Calculated properties

compound & system & theory & remark & result \\
\hline
m-ZrO2 (100) slab in vacuum (P21/c, 6 cation layers) & with 2 × (O replaced by 2 F) on each face per 28 Å² cell & r2SCAN+rVV10 & not checked against measurements & bond length averaged over cation layer 1 as counted from each of the two surfaces 2.117 Å; bond length averaged over cation layer 2 as counted from each of the two surfaces 2.157 Å; bond length averaged over cation layer 3 as counted from each of the two surfaces 2.142 Å \\
vacuum-separated Hf0.5Zr0.5O2 (010) slab containing 6 cation planes and constructed from the antipolar orthorhombic structure (space group Pbca) & indexed on a 10.0 × 5.2 × 5.1 Å cell, Hf and Zr in alternate planes, at +3% biaxial strain, bare & r2SCAN+rVV10 & not checked against measurements; it may have no barrier to the lower form; only metastable & avg. bond length (cation layer no. 1 from the higher-vacuum-level surface) 2.055 Å; avg. bond length (cation layer no. 2 from the higher-vacuum-level surface) 2.161 Å; avg. bond length (cation layer no. 3 from the higher-vacuum-level surface) 2.165 Å; avg. bond length (cation layer no. 4 from the higher-vacuum-level surface) 2.160 Å; avg. bond length (cation layer no. 5 from the higher-vacuum-level surface) 2.142 Å; avg. bond length (cation layer no. 6 from the higher-vacuum-level surface) 2.054 Å \\
freestanding HfO2 membrane with (011) faces and 8 cation layers, derived from the polar oIII polymorph (Pca2_1) & polar axis c, with 1 × (O replaced by N on the positive face and O replaced by F on the negative face) per 37 Å² cell & r2SCAN+rVV10 & not checked against measurements & average nearest-neighbour bond length in cation plane 1 starting from the polarisation's positive face 2.074 Å; average nearest-neighbour bond length in cation plane 2 starting from the polarisation's positive face 2.147 Å; average nearest-neighbour bond length in cation plane 3 starting from the polarisation's positive face 2.137 Å; average nearest-neighbour bond length in cation plane 4 starting from the polarisation's positive face 2.130 Å; average nearest-neighbour bond length in cation plane 5 starting from the polarisation's positive face 2.130 Å; average nearest-neighbour bond length in cation plane 6 starting from the polarisation's positive face 2.129 Å \\
free-standing TiO2(100) thin film (rutile, P42/mnm, 6 cation layers) & in-plane lattice relaxed, with areas as cut, bare & r2SCAN+rVV10 & not checked against measurements & bond length averaged over cation layer 1 as counted from each of the two surfaces 1.880 Å; bond length averaged over cation layer 2 as counted from each of the two surfaces 1.936 Å; bond length averaged over cation layer 3 as counted from each of the two surfaces 1.947 Å \\
5-cation-layer free-standing (11-20) slab of hexagonal wurtzite AlN (P63mc) & bare & r2SCAN+rVV10 & not checked against measurements & bond length averaged over cation layer 1 as counted from each of the two surfaces 1.807 Å; bond length averaged over cation layer 2 as counted from each of the two surfaces 1.883 Å; bond length averaged over cation layer 3 as counted from each of the two surfaces 1.899 Å \\